First-principles data

formula; space group; theory; me* [m₀]
orthorhombic BiCa2O5Zn; Cmc21, orthorhombic; r²SCAN; 1.50
orthorhombic BMnO4Sr; Pnma, orthorhombic; r²SCAN+U; 5.30
cubic BiO6Ra2Sm; Fm-3m, cubic; r²SCAN; 0.44
orthorhombic Cs2MnS4Zr; Fddd, orthorhombic; r²SCAN+rVV10; 2.80
Ag2Cu2NpS4; C2/m; r²SCAN; 3.80
C14H14Cu2I2N4; P-1; r²SCAN+rVV10; 2.00
rhombohedral Ag2BiCl6Rb; R3, rhombohedral; r²SCAN+rVV10; 1.40
rhombohedral HfMn2O6Sn; R3, rhombohedral; r²SCAN+U; 0.37